First-principles data

DFT (r2SCAN) run on LuAg4Sc3S8 [Pm], (011)-oriented surface (remark: perhaps lowered by a distortion) finished: E_surf = 0.53 J/m2
r2SCAN+rVV10 run on Hf3AgTe [Cmcm] finished: cell volume per atom = 21.6 Å^3/atom